Ni2Ti3(110) surface (No. 123) (6.3 Å film) was studied in r²SCAN (remark: doubtful), where its N(E) within ~0.2 eV of EF equals 1.208 states/eV per atom. Within HSE, Sb substituting for Sn in SnSeTe (Pnma) (1 in 8) is found to have a N(E) within ~0.4 eV of EF of 0.185 states/eV per atom. Sulfur replacing oxygen (SO) (site 3 of 6) in NbZnLaBaO6 (No. 1) (1 in 24) was studied in HISS, where its theoretical width of the largest electronic gap close to EF equals 5.067 eV and its theoretical highest occupied to lowest unoccupied eigenvalue gap equals 5.067 eV. A neutral Ni vacancy (9-fold site) in Pt3Ni3Ge4 (Amm2) (30-atom cell) was studied in HSE, where its N(E) within ~0.4 eV of EF equals 0.300 states/eV per atom. Within r²SCAN, ScBN2(11-20) surface (No. 156) (6.1 Å film) is found to have an electron affinity (EA) of 1.31 eV. ThCs2I6(10-10) surface (No. 164) (14.5 Å film) was studied in GGA-PBEsol, where its IP equals 5.58 eV. Ru9Sc18Mg25Ca2 (No. 65) (middle pair) was studied in r²SCAN+D3(BJ)-ATM, where its N(E) within ~0.4 eV of EF equals 0.430 states/eV per atom. The (010) surface of TaPt5 (Cmmm) (11.8 Å film) was studied in r²SCAN, where its surface energy equals 1.69 J/m^2.